Computed values

| Compound | System | Functional | Remark | Fermi contact term of the ⁶⁹Ga nucleus [MHz] | Smallest-magnitude principal value of the ⁶⁹Ga hyperfine tensor [MHz] | Gallium-69 principal hyperfine parameter A of intermediate magnitude [MHz] | Principal ⁶⁹Ga hyperfine coupling constant of largest magnitude [MHz] |
|---|---|---|---|---|---|---|---|
| amorphous InGaZnO4 of low density (5.53 g/cm³) | Ga atom (neighbours O at 1.83, 1.83, 1.85 and 1.88 Å; nearest metal Zn at 3.06 Å; 3.59 Å from the defect) at interstitial H (charge 0; as H on metal; nearest metals Zn at 1.7 Å, Zn at 1.8 Å, Ga at 3.1 Å, Zn at 3.4 Å and Ga at 3.6 Å) | DFT-r2SCAN | a learned potential made the glass; the structure isn't a minimum in HSE06; this method's Ga and In couplings were 30 to 70% too small in two measured radicals; the isotropic part lacks core polarization; this form is never the stable one in HSE06 | -49.4 | -48.6 | -49.1 | -50.4 |